DFT results

[r2SCAN+U+rVV10] PdCuSi2O6 in Pmma, #51: mass per unit volume = 4.56 g cm⁻³, energy above the convex hull of competing phases = 134 meV atom⁻¹
[r2SCAN+rVV10] Er2SrTe4 in Pnma, #62: formation energy per atom = -1.8 eV per atom
[r²SCAN] GaRa3N3 in P4/mmm, #123: compression modulus = 49 GPa
[r²SCAN] Co3Ge in P63/mmc, #194: mass per unit volume = 9.18 g cm⁻³, atomization energy per atom = 4.45 eV per atom, density of states at the Fermi energy = 0.863 per eV per atom
[r²SCAN] ScGeSe in P4/nmm, #129: net spin moment = 0.0 Bohr magnetons per atom
[r²SCAN] RuPtSrKO6 in P21/m, #11: max. atomic moment = 1.48 μB, magnetization = 0.00 T, ferromagnetic stabilization energy relative to the lowest competing magnetic order = -4 meV per magnetic atom
[r2SCANh] Sn15PbBe8Mg8P32 in P1, #1: theoretical Eg^SOC = 0.91 eV, mass per unit volume = 3.79 g cm⁻³, energy above the convex hull of competing phases = 75 meV atom⁻¹
[r2SCAN+rVV10] Hg2GeTe4 in I-4, #82: compression modulus = 33 GPa
[r²SCAN] ordered Sr0.5Ca0.5F2 in P4/mmm, #123, (101)-oriented surface: ionization energy = 8.2 eV
[HSE] InSbO3 in R-3, #148: theoretical bandgap energy = 4.1 eV
[r²SCAN] Ru4Sc4Sr in P4/nmm, #129: mass per unit volume = 6.19 g cm⁻³, energy above the convex hull of competing phases = 140 meV atom⁻¹, atomization energy per atom = 5.14 eV per atom, density of states at the Fermi energy = 0.65 per eV per atom
[r²SCAN] Ru3Pb3O10 in Imm2, #44: max. atomic moment = 1.18 μB, magnetization = 0.01 T, abs(P(EF)) = 5 %
[r²SCAN] AuPdTi6 in P4/mmm, #123: mean E_vac for a set of vacancies = 1.38 eV
[HSEsol] Al2Mg5Na4SiP8 in P1, #1: theoretical bandgap energy = 2.2 eV
[r2SCAN+rVV10] NbRb3TeS3 in Pnma, #62: compression modulus = 17 GPa
[r²SCAN] Ge3N4 in I-43d, #220: average volume per atom = 11 Å^3/atom
[the study of adsorption in HSE06+D4 (starting from r2SCAN's structures)] Li8Th3ZrTe12 in C2, (001) surface, slab: large: energy of adsorption of CO from the D4-corrected HSE06 hybrid functional = -0.88 eV
[HSE] Y2GeO4S in Pbcm, #57: formation energy per atom = -2.7 eV per atom
[r²SCAN] Mg2ZnN2 in Ibam: net spin moment = 0.0 Bohr magnetons per atom
[r²SCAN] ThMn12-type Fe12Y in I4/mmm, #139: net spin moment = 2.3 Bohr magnetons per atom
[r2SCANh] CuGd15Si8O40 in P1, #1: r²SCANh bandgap Eg = 1.98 eV
[GGA-PBEsol] Ni2Cu12Li2Te15 in Pm, #6: shear modulus μ = 14 GPa, E = 37 GPa
[r2SCAN+rVV10] Hf6ScN8 in Fm-3m, #225: mass per unit volume = 11.38 g cm⁻³, energy above the convex hull of competing phases = 28 meV atom⁻¹, atomization energy per atom = 7.52 eV per atom, density of states at the Fermi energy = 0.12 per eV per atom
[r²SCAN] VTiZr2N4 in R-3m, #166: max. atomic moment = 1.63 μB, magnetization = 0.00 T, abs(P(EF)) = 0.00 %, ferromagnetic stabilization energy relative to the lowest competing magnetic order = -222.8 meV per magnetic atom
[r²SCAN] Ta3AsS6 in P63: mass per unit volume = 6.91 g cm⁻³, atomization energy per atom = 5.40 eV per atom
[r2SCAN+rVV10] K2Cd3Te4 in P-3m1, (02-21) surface: ionization energy = 4.7 eV
[r²SCAN] TcMo2TaSc17O36 in P1, #1, (001)-oriented surface (remark: may be polar): γ_surf = 1.0 J/m^2
[r²SCAN] Sc3Ge6SbTe12 in P-1: shear modulus μ = 25 GPa, E = 59 GPa
[r2SCAN+rVV10] BeHgTe2 in P-42c, #112, (110)-oriented surface: γ_surf = 0.4 J/m^2
[LDA] HfScN in R3m, #160: shear modulus μ = 80 GPa, E = 205 GPa
[r²SCAN] Ba2Sc4Pt3Sb4S2 in P-4m2: mass per unit volume = 7.04 g cm⁻³, atomization energy per atom = 5.06 eV per atom, density of states at the Fermi energy = 0.124 per eV per atom
[r²SCAN] Al3ZnGeN5 in P21, #4, (10-1)-oriented surface: γ_surf = 2.2 J/m^2